When an N atom (bonded to 2 H and C, and to Cu of the surface) of intact adsorbed (3-aminopropyl)triethoxysilane on pristine Cu(111) (adsorbate coverage of 0.67 per nm²) is calculated with r2SCAN on r2SCAN+rVV10 geometries, the Q_Bader of N (ground state) is -1.19 e, the Bader charge on N in the core-hole state, including the charge of the hole is -1.28 e and the extra electrons in the adsorbate's Bader volumes with the core hole relative to the ground state (overestimate of charge transfer) is 0.43.

When an N atom (in N2, which has no bond to the surface; bonded to N; accepting an H bond from O; one of 2 alike) of reacted N2O (split into N2 (with no bond to the surface) and O (on Ge)) on Ge(100)(2×1) with 0.5 ML OH and 0.5 ML H paired on each dimer, with OH confined to one side of the row (adsorbate coverage of 0.78 per nm²) is calculated with r2SCAN on r2SCAN+rVV10 geometries (remark: other products may be lower; less sure, as electrons probably drifted into a level that the hole pulls down; a charge-transfer final state, so the main line may lie higher), the Bader charge on N in the core-hole state, including the charge of the hole is -0.64 e and the extra electrons in the adsorbate's Bader volumes with the core hole relative to the ground state (overestimate of charge transfer) is 0.63.

We ran r2SCAN on r2SCAN+rVV10 geometries on a surface N atom (bonded to H and 2 Si; 0.3 Å below the adsorbate-free surface's top heavy atom; one of 2 alike) beside reacted SiH3(NiPr2) (split into C6H14NSi (on N and Si), H (on Si) and 2 × H (on N)) on bare β-Si3N4 (0001) surface (adsorbate coverage of 0.67 per nm²) (remark: the surface is metastable, as it has a lower form; other products may be lower) and found that its Q_Bader of N (ground state) is -1.95 e, its Bader charge on N in the core-hole state, including the charge of the hole is -1.57 e and its difference between the highest and lowest initial-state N 1s shifts of like atoms is 0.17 eV.

We ran r²SCAN on a Sn_{Ga}-Be_{Ga} pair in gallium nitride (net charge 0 e) and found that its atoms-in-molecules (AIM) charge of one nitrogen atom 1.1 Å from the defect's center is -1.68 e, its atoms-in-molecules (AIM) charge of one nitrogen atom 2.0 Å from the defect's center is -1.73 e, its q_Bader(N) averaged over 2 atoms 2.6 Å from the defect center is -1.60 e, its q_Bader(N) averaged over 2 atoms 2.9 Å from the defect center is -1.74 e, its q_Bader(Ga) averaged over 2 atoms 3.5 Å from the defect center is 1.61 e and its atoms-in-molecules (AIM) charge of one nitrogen atom 3.5 Å from the defect's center is -1.60 e.

When Si on Al's site next to Y on Al's site in wurtzite AlN in P63mc (charge +1) is calculated with r²SCAN, the atoms-in-molecules (AIM) charge of one nitrogen atom 1.2 Å from the defect's center is -2.28 e, the atoms-in-molecules (AIM) charge of one nitrogen atom 2.3 Å from the defect's center is -2.38 e, the atoms-in-molecules (AIM) charge of one nitrogen atom 2.4 Å from the defect's center is -2.38 e, the q_Bader(N) averaged over 2 atoms 2.7 Å from the defect center is -2.28 e, the atoms-in-molecules (AIM) charge of one nitrogen atom 3.2 Å from the defect's center is -2.38 e and the atoms-in-molecules (AIM) charge of one nitrogen atom 3.3 Å from the defect's center is -2.39 e.

When an additional N atom in a-Ta75Si25 (single cell, most stable site, Ta neighbors at 2.11, 2.14, 2.15, 2.18, 2.22, 2.32 Å) is calculated with r²SCAN (remark: a learned potential made the glass), the net Bader charge of the nitrogen atom is -1.77 e, the rough estimate of the partial volume of nitrogen is 2.9 Å3 and the largest shift in a host atom's position (one tantalum atom) is 0.21 Å.

We ran r²SCAN on N on O's site next to Sr on Hf's site in monoclinic HfO2 in P21/c (charge +3, on the O site with 3 Hf at 2.04 to 2.14 Å, atom: N with 2 O at 1.27 to 1.29 Å, 2 Hf at 2.30 to 2.87 Å and 1 Sr at 2.71 Å, part of the defect) and found that its QTAIM atomic charge of N in the ground state is 0.52 e.

When an N atom (bonded to 4 Ti at 2.05 to 2.10 Å and 1 La at 2.52 Å; bonded to the added La; in the electrode's outer plane) at La on Ti's site (1.0 Å outside the electrode's outer plane) in a stack of monoclinic HfO2(010) between TiN(001) electrodes is calculated with r²SCAN (remark: one small model of the interface; the stack has a lower, rebuilt form; includes a wider rearrangement of the stack), the topological (Bader) charge of N in the ground state is -1.69 e.

When an N atom (in C2H6N; bonded to 2 C, and to 2 Zn of the surface) of the adsorbed product of the step Zr(NMe2)4 → Zr(NMe2)3* + NMe2* on bare w-ZnO(10-10) (adsorbate coverage of 0.75 per nm²) is calculated with r2SCAN on r2SCAN+rVV10 geometries (remark: the product may have lower forms), the Q_Bader of N (ground state) is -1.23 e, the Bader charge on N in the core-hole state, including the charge of the hole is -1.18 e and the extra electrons in the adsorbate's Bader volumes with the core hole relative to the ground state (overestimate of charge transfer) is 0.35.

When a C_{B}-Be_{B} pair in h-boron nitride in P63/mmc, #194 (at the measured lattice, charge 0, atom: N with 1 C at 1.33 Å, 1 B at 1.46 Å and 1 Be at 1.59 Å, 1.3 Å from the defect) is calculated with r²SCAN, the QTAIM atomic charge of N in the ground state is -1.83 e and the Bader charge difference Δq of N (defective minus pristine crystal) is 0.39 e.

We ran r2SCAN on r2SCAN+rVV10 geometries on an N atom (bonded to 2 C and Hf, and to Si of the surface) of intact adsorbed Hf(NMe2)4 on Si0.5Ge0.5(100) with Si–OH and Ge–H on every dimer, alternating sides along the dimer row (adsorbate coverage of 0.82 per nm²) (remark: one random arrangement of the alloy; at best metastable, as a reacted form is lower) and found that its Q_Bader of N (ground state) is -1.45 e, its Bader charge on N in the core-hole state, including the charge of the hole is -1.29 e and its extra electrons in the adsorbate's Bader volumes with the core hole relative to the ground state (overestimate of charge transfer) is 0.21.

We ran r2SCAN on r2SCAN+rVV10 geometries on an N atom (in C7H12NOZr; bonded to 2 C and Zr; accepting an H bond from O) of the adsorbed product of the step O-Zr(C5H5)(NMe2)2* + H2O → O-Zr(C5H5)(NMe2)(OH)* + HNMe2 (earlier: ZrCp(NMe2)3 binds at O-H and loses NMe2 as HNMe2) on (0001) face of hexagonal-phase La2O3 after hydroxylation, with OH at an areal density of 10.0 nm⁻² (adsorbate coverage of 0.83 per nm²) (remark: one of several forms of this termination; the surface is metastable, as it has a lower form; the product may have lower forms; a little less sure, as it converged slowly) and found that its Bader charge on N in the core-hole state, including the charge of the hole is -1.21 e and its extra electrons in the adsorbate's Bader volumes with the core hole relative to the ground state (overestimate of charge transfer) is 0.18.

When an N atom (in C8H20N2Si; bonded to H, C and Si, and to Ru of the surface) of reacted SiH2(NHtBu)2 (split into C8H20N2Si (on O and Ru) and 2 × H (on Ru)) on O(2×2)/Ru(0001) surface with hcp-site O at 1/4 ML coverage (adsorbate coverage of 0.57 per nm²) is calculated with r2SCAN on r2SCAN+rVV10 geometries (remark: other products may be lower), the Q_Bader of N (ground state) is -1.42 e, the Bader charge on N in the core-hole state, including the charge of the hole is -1.34 e and the extra electrons in the adsorbate's Bader volumes with the core hole relative to the ground state (overestimate of charge transfer) is 0.59.

We ran r2SCAN on r2SCAN+rVV10 geometries on an N atom (bonded to 2 H and N; donating an H bond to O) of intact adsorbed N2H4 on ZrO2(-111) (monoclinic, hydroxylated, bridging OH at 4.5 nm⁻²) (adsorbate coverage of 0.75 per nm²) and found that its Q_Bader of N (ground state) is -0.84 e, its Bader charge on N in the core-hole state, including the charge of the hole is -0.91 e and its extra electrons in the adsorbate's Bader volumes with the core hole relative to the ground state (overestimate of charge transfer) is 0.15.

We ran r2SCAN on r2SCAN+rVV10 geometries on an N atom (in C6H18HfN3; bonded to 2 C and Hf) of reacted HfCp(NMe2)3 (split into C6H18HfN3 (on Si and Ti) and C5H5 (on Ti)) on clean (001) face of TiSi2 in the C54 structure (adsorbate coverage of 0.64 per nm²) (remark: the thin slab distorts; the surface is metastable, as it has a lower form; other products may be lower) and found that its Q_Bader of N (ground state) is -1.27 e.

When interstitial N in Ni2Al3 in P-3m1 (another low site, N next to 4 Al and 1 Ni, 1.58 Å from the nearest ideal Ni site) is calculated with r²SCAN, the N Bader charge is -2.24 e and the V_Bader(N) is 14.0 Å3.

When a surface N atom (bonded to 5 Ti, and to Al of the adsorbate; level with the adsorbate-free surface's top heavy atom) beside the adsorbed product of the step AlMe2Cl → AlMeCl* + Me* on clean TiN(100) (adsorbate coverage of 0.86 per nm²) is calculated with r2SCAN on r2SCAN+rVV10 geometries (remark: the program warned about the relaxation's electronic state; the product may have lower forms), the Q_Bader of N (ground state) is -1.98 e and the Bader charge on N in the core-hole state, including the charge of the hole is -1.60 e.